Calculated properties

According to HSE06, V_Si + 3 H near the SiO2/Si0.75Ge0.25(001) interface, Si0.75Ge0.25 strained to the Si lattice (3.5 Å from interface 1 on the Si0.75Ge0.25 side) (remark: one site in one model; shallow levels aren't counted) has a stable charge state at the VBM of Si0.75Ge0.25 of 0.00 e and a q(EF = E_CBM), Si0.75Ge0.25 of -1 e. According to TASK, interstitial hydrogen close to the interface of a HfO2/SiO2 bilayer on (001)-oriented Si0.75Ge0.25 biaxially strained to the Si lattice constant (located 1.4 Å into the amorphous SiO2 film from interface 1, the upper (001) Si0.75Ge0.25 surface, attached to 2 Si at charge +1 and to 1 Si at charge -1) (remark: one site in one model; shallow levels aren't counted; its rebonding leaves an atom further out short of a bond) has a stable charge state at the VBM of Si0.75Ge0.25 of 0.00 e and a q(EF = E_CBM), Si0.75Ge0.25 of -1 e. According to TASK, Co on Si's site near the interface of pseudomorphic Si0.75Ge0.25 on Si(001) (2.1 Å from interface 1 on the Si0.75Ge0.25 side, site with 4 Si neighbors) (remark: one site in one model; shallow levels aren't counted) has a stable charge state at the VBM of Si0.75Ge0.25 of 0.00 e and a q(EF = E_CBM), Si0.75Ge0.25 of -2 e.